crystal  symmetry  system  functional  result
CH6ClN2NaO2  Pmn2_1, no. 31  -  r2SCAN+rVV10  ΔE_hull 20 meV atom⁻¹; E_coh per atom 3.96 eV per atom; density 1.63 g cm⁻³
SrNb(PO4)2  C2/m, no. 12  -  r2SCAN meta-GGA  pressure derivative of the band gap -24.6 meV/GPa; calculated ∂E_g/∂(ln V) 1.51 eV; calculated logarithmic volume derivative of the minimum direct bandgap 0.94 eV; logarithmic volume derivative of the magnetic moment 0.11; modulus of hydrostatic compression 61.4 GPa
Hf2Al3  Fdd2, no. 43  -  r2SCAN meta-GGA  DOS at E_F with SOC 0.45 per eV per atom; cohesive energy including spin-orbit coupling 5.05 eV per atom
Co3AuSb12  R-3, no. 148  antimony-121 Mössbauer spectra  r2SCAN+rVV10  average Mössbauer isomer shift (IS) referenced to InSb -1.07 mm/s
Sc5ZrAs6  C2/m, no. 12  -  r2SCAN meta-GGA  resistivity–mean free path product along the worst axis 30.1 ×10⁻¹⁶ Ω m²
SrIn2Se4  I422  -  r2SCAN+rVV10  pressure derivative of the band gap 28.9 meV/GPa; calculated ∂E_g/∂(ln V) -0.93 eV; calculated logarithmic volume derivative of the minimum direct bandgap -0.80 eV; modulus of hydrostatic compression 32.3 GPa
Ta3Br7  Cmce, no. 64  -  r2SCAN+rVV10 shifted to the HSE06 gap  calculated energy difference ΔE (absorption onset minus band gap) 0.02 eV; absorption threshold for vertical transitions at α = 10 μm⁻¹ 1.79 eV; α_direct at λ = 589 nm 30 per μm; ideal solar conversion efficiency of a 0.5 micron thick PV cell without phonon-assisted absorption 26.0 %
Ba2Pd3In6  P-62m, no. 189  -  r2SCAN meta-GGA  average Bader charge of Ba 1.27 e; average Bader charge of Pd -0.93 e; average Bader charge of In 0.04 e
Nb3V5  Cmmm, no. 65  -  r2SCAN meta-GGA  average Bader charge of Nb -0.06 e; average Bader charge of V 0.04 e
Tl2PbCl2F2  I4/mmm, no. 139  -  HSE06 hybrid DFT  calculated E_g 3.46 eV
Cu2PdO4  P-1  -  r2SCAN meta-GGA  atomic volume 10.5 Å³ per atom
La3Ga2Si  Pnma, no. 62  -  r2SCAN meta-GGA  atomic volume 28.0 Å³ per atom